Computed values

When tetragonal Li2ZnSnS4 in I-4, #82 is calculated with r²SCAN, the shallow-donor binding energy in the hydrogenic effective-mass approximation is 116.5 meV, the effective Bohr radius of a hydrogenic donor is 8.4 Å and the static relative permittivity εr screening a point charge is 7.4.
When rhombohedral Co4In3Sn in R-3m, #166 is calculated with r²SCAN, the computed VBM–CBM gap is 0.00 eV.
We ran r²SCAN on rhombohedral TlCu3Se3 in R-3, #148 and found that its total magnetic moment per atom is 0.00 μ_B/atom.
When rhombohedral GeSb2Te4 in R3m, #160 is calculated with r²SCAN+rVV10, the V/N is 31.1 Å3/atom.
When the (1-11) surface of triclinic Bi8In3Nb4MoO28 in P1, #1 is calculated with r²SCAN, the surface energy σ is 0.81 J/m2.
When CuAu-ordered In0.5Ga0.5Sb is calculated with r²SCAN+rVV10, the total magnetic moment per atom is 0.00 μ_B/atom.
We ran r²SCAN+rVV10, against HSE06's band edges on interstitial Co in Ag2HgGeTeSe3 in Cm and found that its deepest defect energy level (above the VBM or below the CBM, whichever is closer) is 0.07 eV.
When triclinic Ga27As26N in P1, #1 is calculated with HSE, the total magnetic moment per atom is 0.00 μ_B/atom.
We ran r²SCAN on Pd2PbBi in Cmc21 and found that its V/N is 21.2 Å3/atom.
When the (10-11) surface of AlB2-type YB2 in P6/mmm is calculated with the study of adsorption in BEEF-vdW (on RPBE's structures), the σ_BEEF-vdW(ΔE_ads(O)) is 0.29 eV.
When monoclinic La16CuO16Se3S8 in Cm, #8 is calculated with r²SCAN, the modulus of rigidity is 35 GPa and the Young's modulus of elasticity is 92 GPa.
We ran r²SCAN on monoclinic Y2Zr2N3 in C2/m, #12 and found that its Wulff-shape surface energy Σγ_hkl A_hkl/ΣA_hkl is 1.33 J/m2, its Wulff area fraction of the main facet family is 63.1 %, its flatness of the Wulff construction is 1.01, its crystal elongation from the Wulff construction is 1.06, its Wulff crystal sphericity is 0.82 and its formation energy of a 5-nanometer particle is -1.440 eV atom⁻¹.